formula & symmetry & system & theory & remark & result \\
\hline
Sc-doped wurtzite GaN with Sc on 20.8% of cation sites & - & zero stress, one Ga₃₈Sc₁₀N₄₈ SQS supercell, coherent switching path through the planar layered-hexagonal structure & PBEsol & not checked against measurements & polarization switching barrier 283.0 meV per formula unit; ΔE between final and initial polarization states, E_final − E_initial, with dopants kept on their original sites 0.6 meV per formula unit \\
a-InGaZnO (In:Ga:Zn = 3:1:2) & - & O atom (of those within 4 Å) whose 1s level changes most at an O vacancy (charge +2) & HSE06 ΔSCF on r2SCAN geometries & not checked against measurements; a learned potential made the glass; without the cell's charged background, about 0.2 eV higher per unit of positive charge; some sites include a lasting rearrangement of the glass & average O 1s binding energy shift of 21 sites with respect to the O average in the defect-free film 0.40 eV; lowest O 1s core-level shift among 21 sites, relative to the mean O 1s binding energy of the defect-free film -0.46 eV; XPS binding-energy shift of O 1s from the oxygen average in the defect-free film (highest value among 21 sites) 1.27 eV; ΔEB(O 1s) relative to the O average in the defect-free film (mean of the 3 sites coordinated to 2 In, 1 Ga and 1 Zn) 0.49 eV; ΔBE(O 1s) vs. the defect-free film's O mean, avg. of the 3 sites bonded to 2 In + 2 Zn 0.56 eV; average O 1s binding energy shift of the 3 O atoms coordinated by 3 In, with respect to the O average in the defect-free film -0.13 eV \\
the reaction COOH* → CO2* + H* on Si-terminated Mo3Si(110) & - & - & rev-vdW-DF2 & this method missed its lab check & barrier height from the adsorbed reactant to the transition state 0.92 eV \\
an intermediate of the gas-phase ligand exchange MoBr4 + AlCl3 → MoBr3Cl + AlBrCl2 & - & triplet, with both the old and the new bonds & ωB97X-D3(BJ) & - & ΔS with respect to the free reactants at 298 K and 1 bar -156.9 J/(mol K); Hirshfeld fragment charge (first reactant) 0.15 e; net spin population on the first reactant fragment 1.94 \\
BHOCH(CH2N(CH3)2)(CH3) adsorbed on Ni(111) & - & - & rev-vdW-DF2 & - & r(C–C) within the adsorbate 1.52 angstrom; d(C–N) in the adsorbate 1.49 angstrom \\
t-HfO₂ (001) slab in vacuum (P42/nmc, 6 cation layers) & - & top and bottom surfaces each with 2 NH₃ added per 25 Å², Miller indices of the 3.6 × 3.6 × 5.2 Å cell & r2SCAN on r2SCAN+rVV10 geometries & not checked against measurements & parent-crystal ΔE vs. bulk monoclinic (P21/c) 147.5 meV per cation \\
indium gallium zinc oxide & #10 & Li–Sn complex (Li_Zn–Sn_In), Ga and Zn ordered in rows, charge 0, on the In site with 6 O at 2.17 to 2.23 Å, atom: O with 1 Li at 2.00 Å, 1 Sn at 2.05 Å and 2 In at 2.16 to 2.18 Å, 2.0 Å from the defect & PBEsol ΔSCF on r2SCAN geometries & such values missed their lab check & O 1s core-level shift relative to the same site in the perfect crystal 0.00 eV; O 1s core-level shift with respect to the site-averaged pristine bulk value -0.24 eV \\
Si(111) with one H bonded to every outermost Si atom & - & etch step (*Si)SiH3 → *SiH + SiH2(g) (SiH2 leaving), lateral cell area of 1.15 nm² & ωB97M-V//r2SCAN+rVV10 with a CCSD(T) cluster correction & r2SCAN+rVV10 missed its lab check on barriers; a structure isn't fully relaxed; no saddle was found & activation energy 2.76 eV \\
molybdenum monophosphide & #187 & free-standing 0.83 nm diameter [2-1-10] nanowire, 12-atom Mo₆P₆ repeat unit & RPBE on rescaled r2SCAN geometries & not checked against measurements & energy per atom relative to the bulk crystal at 0 K 0.900 eV atom⁻¹; surface excess energy based on nominal area at 0 K 2.04 J/m2 \\
(111) surface of TiN with a full oxygen overlayer where the next nitrogen layer would lie and hydrogen on every third oxygen atom & - & F atom (bonded to Ti of the surface; accepting an H bond from O) of reacted ClF3 (split into Cl (on Ti), 2 × F (on Ti) and HF (with H from the slab, with no bond to the surface)), surface concentration Γ = 1.08 nm⁻² & RPBE ΔSCF on r2SCAN+rVV10 geometries & its lab check passed, but had no case like this; an idealized termination; other products may be lower & F 1s BE (vs. EF, one-point calibration to experiment) 684.43 eV \\
ferroelectric lithium metatantalate & - & interstitial Si atom, μi = μi(pure element) for every species & r2SCAN with HSE06 band edges & a lower state may be missing; the guest may have taken a host atom's site; not checked against measurements & formation energy with the Fermi level at midgap -3.72 eV; equilibrium charge state for a mid-gap Fermi level 4 e \\
gaseous SiCl(NH2)2 & - & name: diamidochlorosilicon & binary-encounter-Bethe (BEB) theory on Hartree-Fock orbitals with an ωB97M-V threshold & not checked against measurements & electron-impact total ionization cross section (TICS) at 8 eV 0.0476 Å²; electron-impact total ionization cross section (TICS) at 10 eV 0.346 Å²; electron-impact total ionization cross section (TICS) at 12 eV 0.690 Å²; electron-impact total ionization cross section (TICS) at 15 eV 1.93 Å²; electron-impact total ionization cross section (TICS) at 20 eV 4.31 Å²; electron-impact total ionization cross section (TICS) at 30 eV 7.79 Å² \\